{"formula": "Sr3AsP2", "sg": "P-62m, no. 189", "xc": "r²SCAN+rVV10", "maximum M2 (longitudinal acoustic mode) [10⁻¹⁵ s³/kg]": 63.70, "maximum Brillouin figure of merit n⁷p²/(ρv) [10⁻⁹ m² s/kg]": 211, "dn_avg/dP [10⁻³ per GPa]": 10.29, "maximum stress-optic coefficient [per TPa]": 32.78}
{"formula": "AuSiP", "sg": "R3m, no. 160", "xc": "r²SCAN+rVV10", "maximum M2 (longitudinal acoustic mode) [10⁻¹⁵ s³/kg]": 253.01, "maximum Brillouin figure of merit n⁷p²/(ρv) [10⁻⁹ m² s/kg]": 5597, "dn_avg/dP [10⁻³ per GPa]": 41.84, "maximum stress-optic coefficient [per TPa]": 33.8}